{"formula": "Mo2AuSe4", "sg": "Fd-3m, cubic", "case": "on the lattice of Cr2AuSe4", "xc": "LDA", "magnetic moment [μB per atom]": 0.08}
{"formula": "BaInTe2F", "sg": "P4/mmm", "xc": "HSE06", "remark": "doubtful: it includes the strain energy of another functional's geometry", "formation energy [eV per atom]": -1.54}